First-principles data

compound; space group; theory; calculated minimum direct energy gap [eV]; bandgap calculated with spin–orbit coupling (SOC) [eV]
CdZnBe₂Te₄; I-4; HSE06; 2.86; 2.50